According to GGA-PBEsol, Nb4Pb4BiSb3 [I4mm] has a density of states within about 0.4 eV of the Fermi level of 0.436 states/eV per atom.
At the PET-OMat-S (machine-learned potential) level, Hf4AuGeC2 [P-6m2] shows an elastic constant C44 of 78.04 GPa, a Poisson's ratio (Hill average) of 0.281, a longitudinal speed of sound in a polycrystal of 4.446 km/s, a transverse speed of sound in a polycrystal of 2.455 km/s and an elastic Debye temperature of 321.5 K.
According to SG4, CdHg2ZnTe4 [I-4] has a formation energy of -0.23 eV per atom.
According to GGA-PBEsol, Y2NiPdAs2 [Pmc21] (ε_[010] = -0.8%, uniaxial) has a density of states within about 0.4 eV of the Fermi level of 0.389 states/eV per atom, an energy relative to the unstrained cell of 0.520 meV/atom and a uniaxial stress, positive in tension of -0.946 GPa.
According to vdW-DF2, In3N2Sb [P31m] (+2% uniaxial strain along [0001]) has a density of states within about 0.4 eV of the Fermi level of 0.240 states/eV per atom.
According to r²SCAN+D3(BJ), C12H12S4 [P21/c] (at 1 GPa) has a hole mass (harmonic mean over directions) of 0.765 m_e.
At the rev-vdW-DF2 level, Nb2GeSe2 [R-3m] (ε_[1-100] = -2.4%, uniaxial) shows a density of states within about 0.2 eV of the Fermi level of 0.604 states/eV per atom, an energy relative to the unstrained cell of 3.530 meV/atom and a uniaxial stress, positive in tension of -2.230 GPa.
At the GGA-PBEsol level, B4NPAs2 [P-4m2] (remark: without LO-TO splitting) shows a highest zone-center phonon frequency of 829 cm⁻¹.
According to GGA-PBEsol, Pb3SnHf2O9 [P4/mmm] (at 1.5 GPa) (remark: doubtful) has a hole mass (harmonic mean over directions) of 1.662 m_e.
At the SCAN level, CsMnSb [P4/nmm] (constrained to the RbMnSb lattice) shows a net magnetic moment of 0.00 μB per atom.
At the PET-OMat-S (machine-learned potential) level, Ge2Si2C [Imm2] shows a lowest optical phonon at the zone centre (negative if imaginary) of 76.56 cm⁻¹.
At the r²SCAN+rVV10 level, Sr2CuTeO6 (strontium copper tellurate) [I4/m] shows a calculated band gap of 0.80 eV.